Er (Fm-3m), +1.6% uniaxial strain along [001], other dimensions held; r2SCAN+D4; net magnetic moment 2.97 μB/atom; vs lab value: unstrained Er (P63/mmc): saturation moment per atom = 9 μB (observed saturation moment)
Co<sub>16</sub>V<sub>6</sub>GeSi<sub>6</sub> (Fm-3m); PBE; net magnetic moment 0.00 μB/atom
ReMg<sub>4</sub>N<sub>4</sub> (P-43m); r2SCAN; net magnetic moment 0.33 μB/atom
PrN (Fm-3m), +1% isotropic strain within the (001) plane; r2SCAN (remark: doubtful: the cell isn't fully relaxed); net magnetic moment 0.98 μB/atom
FeCs<sub>3</sub>F<sub>5</sub> (P4/mbm); r2SCAN; net magnetic moment 0.45 μB/atom
CeY<sub>3</sub>O<sub>4</sub> (Amm2), pressure: 15 GPa; PBE (remark: doubtful); net magnetic moment 0.14 μB/atom
PtTiSe<sub>2</sub>Te<sub>2</sub> (P-3m1), pressure: 2 GPa; WC; net magnetic moment 0.05 μB/atom
PaBaO<sub>3</sub> (Pm-3m); r2SCAN; net magnetic moment 0.20 μB/atom